{"compound": "bare TiN(100) surface", "system": "Mo(CO)6 adsorbed on a full inhibitor layer of hexanethiol (bound by HexSH → C6H13S* + ½ H2; 5.6 per nm²), less one molecule per cell,, 1.78 nm² periodic slab model", "method": "optB88-vdW//r2SCAN+rVV10", "remark": "not checked against measurements", "E_ads of the molecule (negative = bound) [eV]": -0.71}
{"compound": "amorphous HfO2 surface bearing 6.7 OH groups per nm²", "system": "reaction Hf(NMe2)4 → HfC8H24N4(H)* (in which the surface's O-H bond parts, with what it took from the surface in brackets; Hf(NMe2)4 = tetrakis(dimethylamido)hafnium) at a full inhibitor layer of (3-aminopropyl)triethoxysilane (bound by APTES + H* → SiC7H18NO2* + C2H6O; 1.7 per nm²), less one molecule per cell,, 10 Pa gas pressure, 1.19 nm² cell", "method": "transition-state theory on rev-vdW-DF2//r2SCAN+rVV10", "remark": "not checked against measurements; from a constrained structure, not a true saddle; one patch of a glass that a learned potential made; the product can fall back, so it assumes a further step that takes 1 s; the reference layer relaxed to a lower form; with estimated vibrations", "log10 of the net turnover frequency in s⁻¹ at 150 °C, neglecting competing reactions": 1.0, "log10 of the net turnover frequency in s⁻¹ at 250 °C, neglecting competing reactions": -3.2, "log10 of the net turnover frequency in s⁻¹ at 350 °C, neglecting competing reactions": -6.0}
{"compound": "W(110) with a (2×1) overlayer of 0.5 ML O in threefold hollow sites", "system": "inhibitor layer of aniline (bound by aniline → C6H6N* + ½ H2), lateral cell area 1.70 nm², 0.6 molecules per square nanometre", "method": "r2SCAN+rVV10", "mean d(N-W) of the bonds to the surface [Å]": 2.18, "Bader charge of the largest adsorbed moiety of a molecule, averaged over the molecules [e]": -0.39, "difference in cell dipole moment, inhibited minus uninhibited surface (positive if its positive end points outward) [e Å]": 0.58}
{"compound": "Ru(0001) with 1 ML of H in fcc hollow sites", "system": "reaction Hf(NMe2)4 → HfC8H24N4(H)* (in which its N bonds to the surface's H, with what it took from the surface in brackets; Hf(NMe2)4 = tetrakis(dimethylamido)hafnium), 1.01 nm² periodic slab model", "method": "r2SCAN+rVV10", "remark": "this method missed its lab check on barriers", "barrier height measured from the adsorbed state [eV]": 0.66, "transition-state energy relative to the separated reactants [eV]": -0.50}
{"compound": "hydroxylated α-cristobalite SiO2(101) (4.9 single silanols/nm²)", "system": "tetrakis(ethylmethylamido)hafnium adsorbed, 1.63 nm² periodic slab model", "method": "r2SCAN+rVV10", "shortest distance from the molecule's N to the surface's H [Å]": 1.64, "Bader charge of the adsorbate [e]": 0.16}
{"compound": "bare (111) face of copper", "system": "reaction C8H18O3P* + H2 → OctPO3H2 + H* at a full inhibitor layer of octylphosphonic acid (bound by OctPO3H2 → PC8H18O3* + ½ H2; 5.4 per nm²), 1.48 nm² periodic slab model", "method": "rev-vdW-DF2//r2SCAN+rVV10", "remark": "r2SCAN+rVV10 missed its lab check on layers' densities and losses", "final-state energy with products adsorbed, relative to reactants at infinite separation [eV]": 0.38}